{"formula": "MgLaZnIn2", "sg": "No. 119", "xc": "r2SCAN+SOC", "electronic DOS in a window of about ±0.2 eV centered on the Fermi energy [states/eV per atom]": 0.273}
{"formula": "Ti2TaSb", "sg": "No. 123", "xc": "HSE06 hybrid DFT", "electronic DOS in a window of about ±0.2 eV centered on the Fermi energy [states/eV per atom]": 0.604, "mean Fermi velocity ⟨vF⟩ [10⁵ m/s]": 3.946}